1. 4H-SiC (P63mc), Al on Si's site next to Ti on Si's site, 4H polytype, charge -1, on the Si site with 4 C at 1.89 to 1.90 Å and the Si site with 4 C at 1.88 to 1.89 Å: r2SCAN meta-GGA (remark: such values missed their lab check) initial-state C 1s BE shift vs. pristine bulk (one atom, 1.2 Å from defect center) -1.20 eV, average initial-state C 1s core-level shift (CLS, binding-energy scale) from pristine bulk for 2 atoms in the shell 2.5 Å from the defect center, lower in value of the shell's 2 environments -1.05 eV, initial-state ΔEB(C 1s) w.r.t. perfect crystal (avg. of 2 atoms at r = 2.5 Å from defect center, higher-valued of 2 site types at this r) -0.73 eV, initial-state Si 2p BE shift vs. pristine bulk (one atom, 2.7 Å from defect center) -0.47 eV, C 1s binding energy shift from the defect-free crystal in the initial-state approximation, for one atom 3.4 Å from the defect centre (lower value of 2 site types at this distance) -1.01 eV, initial-state C 1s core-level binding energy shift relative to the pristine crystal for an atom 3.4 Å from the defect center (higher value of 2 inequivalent site types at that distance) -0.68 eV